Task: estimate the LDA on r2SCAN+rVV10 geometries result for the 10-cation-layer rutile (P42/mnm) GeO2(001) slab in vacuum ((2×2) surface cell of 78 Å², 4 H2O adsorbed per side) (remark: not checked against measurements).
Answer: E_rel (refs. bulk P42/mnm rutile and free H2O, 0 K) 106.5 meV per cation

Q: What does one-shot HSE06 on r2SCAN+rVV10 orbitals and geometries give for a freestanding (100)-oriented film of TiO2 in the α-PbO2 structure (Pbcn, 6 cation layers thick) (indexed in a 4.5 × 5.5 × 4.9 Å basis, double-sided H2O adsorption, 3 per side per 27 Å² cell) (remark: not checked against measurements; these methods wrongly put other TiO2 phases below rutile)?
A: The E_rel (refs. bulk P42/mnm rutile and free H2O, 0 K) is -77.0 meV per cation and the E_bulk(parent crystal) − E_bulk(rutile, P42/mnm) is -8.7 meV per cation.